formula & symmetry & functional & result \\
\hline
orthorhombic AlSi & Pmma, orthorhombic & DFT-r2SCAN & formation energy 0.05 eV per atom \\
NaMgSiF7 & Imma & G0W0@r2SCAN, before the exciton & theoretical band gap by G0W0, before the exciton 13.21 eV \\
cubic La4Co3GeC3 & Pm-3n, cubic & DFT-r2SCAN & net magnetic moment 0.00 μB per atom \\
tetragonal CuZnMnGaO4 & I-4, tetragonal & r2SCAN+U & density 5.41 g/cm³; states at Fermi level 0.003 per eV per atom \\